| crystal | symmetry | functional | maximum local magnetic moment [μ_B] | saturation magnetisation μ_0M_s [T] | energy change from FM to the most stable non-FM ordering [meV per magnetic atom] |
|---|---|---|---|---|---|
| Fe4OS3 | P4mm | r2SCAN+rVV10 | 2.88 | 0.00 | -242 |